Compound	Space group	System	Functional	Remark	Result
titanium(IV) oxide-B	-	substitutional C on the O site (C_{O}), site 4i at 0.26 0 0.15	DD-RSH-CAM	further charges may be stable	E(4+/2-) - E_VBM 3.71 eV; E_CBM - E(4+/2-) 1.77 eV
Ca2B2O5	P212121	(102) surface, ending in O (out of CaBO2) over Ca (out of CaO), BO, O (out of CaO), CaBO (out of CaBO2) and CaO2, from the bulk band edges	r2SCAN meta-GGA	-	ionization potential (IP) 5.68 eV